Calculated properties

When a Ga-on-N antisite defect in gallium mononitride (charge 0, spin 1, about C3v symmetry, nucleus: Ga with 4 N at 1.93 to 1.96 Å, 4.98 Å from the atom with the most spin, mean of 6 alike) is calculated with HSE06 (remark: the isotropic part lacks core polarization), the smallest-magnitude principal value of the ⁶⁹Ga hyperfine tensor is 21.5 MHz, the ⁶⁹Ga principal hyperfine coupling constant (second largest in magnitude) is 21.9 MHz and the principal value of A(⁶⁹Ga) with the greatest magnitude is 27.3 MHz.
When Al on Ga's site next to interstitial O in beta-Ga2O3 (C2/m) (charge +1, spin 1/2, on the Ga site with 6 O at a mean 2.00 Å, about C1 symmetry, nucleus: Ga with 6 O at 1.91 to 2.09 Å, 2.91 Å from the atom with the most spin) is calculated with HSE06 (remark: the isotropic part lacks core polarization), the smallest-magnitude principal value of the ⁶⁹Ga hyperfine tensor is -19.6 MHz, the ⁶⁹Ga principal hyperfine coupling constant (second largest in magnitude) is -19.8 MHz and the principal value of A(⁶⁹Ga) with the greatest magnitude is -20.0 MHz.
We ran HSE06 on an Al-on-Ga substitution adjacent to the F interstitial in monoclinic indium gallium zinc oxide (P2/m, monoclinic) (Ga and Zn ordered in rows, charge +2, spin 3/2, about C1 symmetry, nucleus: Ga with 5 O at 1.89 to 2.10 Å, 4.38 Å from the atom with the most spin) (remark: the isotropic part lacks core polarization) and found that its smallest-magnitude principal value of the ⁶⁹Ga hyperfine tensor is -31.3 MHz, its ⁶⁹Ga principal hyperfine coupling constant (second largest in magnitude) is -31.8 MHz and its principal value of A(⁶⁹Ga) with the greatest magnitude is -34.1 MHz.